Computed values

r2SCAN meta-GGA run on MgHfO3 (R3c) finished: net magnetic moment = 0.00 μB per atom
DFT (PBEsol) run on Ag6InSb (Pmm2) finished: volume = 18.2 Å³ per atom